rev-vdW-DF2 run on SiH₄ adsorbed on a bare TiSi₂ (C54) (001) slab, intact molecule, surface coverage 0.64 nm^-2 (remark: the thin slab distorts; the surface is metastable, as it has a lower form) finished: shortest bond length between an Si atom of the adsorbate and an Ti atom of the surface = 2.66 Å